When the reaction As-Se + HF → As-F + H-Se of one molecule with one As-Se bond in glassy As2Se3 (pre-reaction complex, site: 2.43 Å As–Se bond selected for low product energy, As coordinated by 3 Se, leaving Se by 2 As, angle to the bond 88°) is calculated with r²SCAN+rVV10 (remark: a learned potential made the glass), the Bader charge on the attacked As atom is 0.58 e, the net Bader charge on the departing Se is -0.37 e, the atoms-in-molecules (AIM) net charge of the molecule's fluorine is -0.82 e and the q_Bader(transferred H) is 0.72 e.